Calculated properties

* monoclinic SnGeSiN₄ in Pm, +4.5% (100) biaxial strain: PBE0@PBE theoretical band gap 2.9 eV
* Cs2YAgCl6 in Fm-3m, +2% biaxial strain in the (001) plane: PBE theoretical band gap 3.7 eV
* GeCrTe₃, ultrathin sheet, biaxial strain ε∥ = +1.6%: rSCAN theoretical band gap 0.7 eV
* rock-salt lead selenide in Fm-3m, ε_[110] = +1.6%, uniaxial: mBJ theoretical band gap 0.8 eV [expt.: unstrained PbSe (cubic, Fm-3m): band gap 0.28 eV (direct)]
* Ga3AlSb4 in Fmm2: HSE06@PBE theoretical band gap 1.0 eV
* cubic Laves phase NbCo₂, -2% (001) biaxial strain: PBE theoretical band gap 0.0 eV [expt.: unstrained NbCo2 (MgCu2 type, Fd-3m): band gap 0 eV (a metal, no gap)]
* Pt7Li in Fm-3m, on the lattice of Pt7Cu: r2SCAN+SOC theoretical band gap 0.0 eV
* ZnSn₂O₃ (zinc tin oxide), ultrathin sheet: HSE06 theoretical band gap 3.0 eV
* orthorhombic HfTiN (hafnium titanium nitride) in Cmmm, ε_[001] = +3.6%, uniaxial: rVV10 theoretical band gap 0.0 eV
* rhombohedral NaInClI in R3m, external pressure of 2 GPa: r²SCAN theoretical band gap 2.4 eV
* Pb5C4Ge in Imm2: PBEsol theoretical band gap 0.0 eV
* tetragonal HfZrO₄ (HZO) in P-4m2, +0.5% (001) biaxial strain: SCAN theoretical band gap 4.7 eV
* monoclinic In₃GaAl₂N₆ (indium gallium aluminum nitride) in Cm, -2.4% (001) biaxial strain: rev-vdW-DF2 theoretical band gap 0.9 eV
* w-boron nitride in P6₃mc: PBE theoretical band gap 5.2 eV [expt.: BN (phase not stated): band gap 6.4 eV (300 K, indirect)]
* wurtzite aluminum nitride in P6₃mc: PBE0 theoretical band gap 6.3 eV [expt.: band gap 6.2 eV (wurtzite, 300 K, direct)]
* cubic perovskite cesium tin bromide: GLLB-SC theoretical band gap 1.0 eV
* orthorhombic ZrTiSi₄ (zirconium titanium silicide) in Amm2, +3% (001) biaxial strain: PW91 theoretical band gap 0.0 eV
* Ca3AsSb in Pm-3m: GW (G₀W₀@PBE) theoretical band gap 1.0 eV
* orthorhombic In₇AlAs₈ (indium aluminum arsenide) in Pmm2, +4.5% (001) biaxial strain: r²SCAN theoretical band gap 0.0 eV
* GeSi3O8 in Immm: HSE06@PBE theoretical band gap 5.9 eV
* hexagonal MgTe (magnesium telluride) in P6₃mc, +3% strain along the [11-20] axis, no transverse cell relaxation: PBEsol theoretical band gap 2.2 eV [expt.: unstrained MgTe (phase not stated): band gap 3.49 eV]
* orthorhombic Hf₂SnGeO₈ in Cmm2: rSCAN theoretical band gap 3.2 eV
* monoclinic Mg₂ZnCl₆ (magnesium zinc chloride) in C2/m, -1% (100) biaxial strain: r2SCAN+rVV10 theoretical band gap 5.3 eV
* orthorhombic SnO (tin monoxide) in Cmc2₁: LDA theoretical band gap 1.3 eV [expt.: SnO (P4/nmm): band gap 0.7 eV (indirect, optical absorption)]
* hexagonal Sc-Ti-Nb compound ScTi₆Nb in P-6m2, shear strain of +4.5% between the [1-100] and [0001] directions: PBE theoretical band gap 0.0 eV
* Nb2SeS in P-6m2: r2SCAN+D3(BJ)-ATM theoretical band gap 0.0 eV
* cubic Sc-Pd-Zn-Al compound ScPdZnAl in F-43m: r²SCAN theoretical band gap 0.0 eV
* rhombohedral MgGeTi₂O₆ in R3: r²SCAN theoretical band gap 1.8 eV
* PbGe2Te3 in Immm: HSE06@PBE theoretical band gap 0.8 eV
* tetragonal YLuAl₂O₆ (yttrium lutetium aluminum oxide) in I-42m, external pressure of 5 GPa: PBE0@PBE theoretical band gap 6.4 eV
* hexagonal BaCl₂ (barium chloride) in P-62m: HSE06@PBE theoretical band gap 5.8 eV
* tetragonal BaPdNiAs₂ (barium palladium nickel arsenide) in I-4m2, -0.5% (110) biaxial strain: vdW-DF theoretical band gap 0.0 eV